DFT results

Compound & Space group & System & Theory & Remark & Result \\
\hline
Ti2HgCl4 & P-1 & Se substituting for Cl (site 2 of 2), 1 in 16 & HISS & - & cell spin magnetic moment 1 μB; max. atomic spin moment m$_{s}$ 1.474 μB \\
As$_{2}$Se$_{3}$ & C2/m, monoclinic & substitutional Pd impurity at the As site (6-fold site), 1 out of 12 & RS-DDH & - & cell spin magnetic moment 0.997 μB; max. atomic spin moment m$_{s}$ 0.334 μB \\
InScS$_{3}$ & Cc, monoclinic & substitutional Sb impurity at the S site (next to 2 In and 1 Sc), 1 out of 18 & DFT-LDA & - & cell spin magnetic moment 0.943 μB; max. atomic spin moment m$_{s}$ 0.220 μB \\
WO$_{2}$Cl$_{2}$ & - & substitutional S impurity at the Cl site in a sheet, 12.5% S doping & DFT (PBEsol) & - & cell spin magnetic moment 1 μB; max. atomic spin moment m$_{s}$ 0.376 μB \\
LuLiRb$_{2}$Cl$_{6}$ & Fm$\bar{3}$m, cubic & substitutional S impurity at the Cl site, 1 out of 24 & r2SCAN+D3(BJ) & - & cell spin magnetic moment 1 μB; max. atomic spin moment m$_{s}$ 0.637 μB \\
hexagonal InNi$_{3}$ & - & substitutional Sn impurity at the Ni site, 1 out of 18 & DFT (PBEsol) & doubtful & cell spin magnetic moment 0.000 μB \\
Cu$_{2}$K$_{3}$CsP$_{2}$ & Pm, monoclinic & neutral Cs monovacancy, 32-atom simulation cell & DFT-LDA & doubtful & cell spin magnetic moment 0.000 μB; max. atomic spin moment m$_{s}$ 0.000 μB \\
Pb$_{3}$O$_{4}$ & Pbam, orthorhombic & substitutional Ta impurity at the Pb site (site 1 of 2), 1 out of 12 & r2SCAN+rVV10 & doubtful & cell spin magnetic moment 0.333 μB; max. atomic spin moment m$_{s}$ 0.062 μB \\
YNi11Si & C2/m & neutral Y-on-Ni antisite (next to 12 Ni, 1 Si and 1 Y), 26-atom cell & r2SCAN meta-GGA & doubtful & cell spin magnetic moment 5.515 μB \\
UOS & P4/nmm, tetragonal & substitutional As impurity at the S site, 1 out of 8 & DFT (PBEsol) & - & cell spin magnetic moment 14.35 μB; max. atomic spin moment m$_{s}$ 1.536 μB \\
wolframite-type ScTaO4 & P2/c & Hf substituting for Ta, 25% Hf & DFT-LDA & - & cell spin magnetic moment 0.971 μB; max. atomic spin moment m$_{s}$ 0.105 μB \\
chalcopyrite ZnSnP2 & I-42d & Cr substituting for Sn, 1 in 8 & r2SCAN meta-GGA & - & cell spin magnetic moment 2 μB; max. atomic spin moment m$_{s}$ 2.359 μB \\
HfCrFeAl & F-43m & Zn substituting for Fe, 1 in 8 & r2SCAN meta-GGA & - & cell spin magnetic moment 24 μB; max. atomic spin moment m$_{s}$ 3.420 μB \\
BaZrO3 & Imma & Sc substituting for Zr, 1 in 8 & DFT (PBEsol) & doubtful: the moment doesn't fit the electron count, so bands are partly filled on this k-mesh & cell spin magnetic moment 0.743 μB; max. atomic spin moment m$_{s}$ 0.064 μB \\
ZrBi$_{2}$CaO$_{6}$ & R3, rhombohedral & neutral Zr-on-Bi antisite defect (site 2 of 2), 30-atom simulation cell & DFT (PBEsol) & - & cell spin magnetic moment 1 μB \\
inverse spinel Mn$_{2}$NiO$_{4}$ & Imma, orthorhombic & neutral Ni monovacancy, 28-atom simulation cell & BLYP & doubtful & cell spin magnetic moment 0.267 μB; max. atomic spin moment m$_{s}$ 4.023 μB \\
Zn$_{4}$Cd$_{3}$O$_{7}$ & Cm, monoclinic & substitutional Mn impurity at the Zn site (site 3 of 4), 1 out of 12 & BEEF-vdW & - & cell spin magnetic moment 4.92 μB; max. atomic spin moment m$_{s}$ 4.282 μB \\
Cd$_{2}$OS & I$\bar{4}$2d, tetragonal & substitutional P impurity at the S site, 25% P doping & r2SCAN meta-GGA & - & cell spin magnetic moment 1 μB; max. atomic spin moment m$_{s}$ 0.286 μB \\
Ni2SiO4 & Fd-3m & B substituting for Ni, 1 in 8 & DFT (PBEsol) & - & cell spin magnetic moment 13 μB; max. atomic spin moment m$_{s}$ 1.564 μB \\
KTaO3 & Pm-3m & W substituting for Ta, 1 in 8 & HSE06 hybrid DFT & doubtful & cell spin magnetic moment 0.500 μB; max. atomic spin moment m$_{s}$ 0.207 μB \\
monoclinic AlNbO4 & C2/m & Cd substituting for Al, 1 in 6 & r2SCAN meta-GGA & - & cell spin magnetic moment 1 μB; max. atomic spin moment m$_{s}$ 0.375 μB \\
AgAlTe2 & I-42d & Bi substituting for Te, 1 in 16 & PBEsol+D3 & - & cell spin magnetic moment 0.972 μB; max. atomic spin moment m$_{s}$ 0.416 μB \\
VTe$_{4}$ & Cccm, orthorhombic & neutral Te monovacancy, 30-atom simulation cell & DFT (PBEsol) & doubtful & cell spin magnetic moment 0.246 μB; max. atomic spin moment m$_{s}$ 0.514 μB \\
Li$_{3}$SbNi$_{2}$O$_{6}$ & C2/m, monoclinic & neutral Li-on-Ni antisite defect, 36-atom simulation cell & r2SCAN+rVV10 & - & cell spin magnetic moment 9 μB; max. atomic spin moment m$_{s}$ 1.661 μB \\
1T-HfS$_{2}$ & P$\bar{3}$m1, trigonal & substitutional Li impurity at the Hf site, 1 out of 9 & r2SCAN+rVV10 & doubtful: the moment doesn't fit the electron count, so bands are partly filled on this k-mesh & cell spin magnetic moment 1.849 μB; max. atomic spin moment m$_{s}$ 0.197 μB \\
Al6C3N2 & R-3m & Fe substituting for Al (next to 3 C), 1 in 24 & r2SCAN meta-GGA & doubtful: the moment doesn't fit the electron count, so bands are partly filled on this k-mesh & cell spin magnetic moment 4.333 μB; max. atomic spin moment m$_{s}$ 3.150 μB \\
scheelite-type VYO$_{4}$ & I4$_{1}$/a, tetragonal & substitutional La impurity at the vanadium site, 1 out of 4 & PBEsol+SOC & - & cell spin magnetic moment 1.999 μB; max. atomic spin moment m$_{s}$ 0.431 μB; max. abs. orbital moment on a single atom 0.003 μB \\
NbAlSrO$_{5}$ & C2/c, monoclinic & substitutional Sn impurity at the Al site, 1 out of 4 & HLE17 & - & cell spin magnetic moment 1.002 μB; max. atomic spin moment m$_{s}$ 0.198 μB \\
LiKSO$_{4}$ & P31c, trigonal & substitutional Zn impurity at the Li site, 1 out of 6 & r2SCAN+D4 & - & cell spin magnetic moment 1 μB; max. atomic spin moment m$_{s}$ 0.176 μB \\
ordered InSe$_{0.75}$S$_{0.25}$ & Pmm2, orthorhombic & substitutional Si impurity at the In site (site 4 of 4), 1 out of 16 & rVV10 & doubtful & cell spin magnetic moment 0.333 μB; max. atomic spin moment m$_{s}$ 0.023 μB \\
Al$_{8}$N$_{7}$P & Cm, monoclinic & substitutional Si impurity at the N site (site 1 of 7), 1 out of 14 & mBJ & - & cell spin magnetic moment 1 μB; max. atomic spin moment m$_{s}$ 0.193 μB \\
Ga$_{2}$In$_{6}$As$_{5}$Sb$_{3}$ & Cm, monoclinic & neutral Sb monovacancy (site 1 of 3), 32-atom simulation cell & r2SCAN meta-GGA & doubtful: the moment doesn't fit the electron count, so bands are partly filled on this k-mesh & cell spin magnetic moment 0.569 μB; max. atomic spin moment m$_{s}$ 0.101 μB \\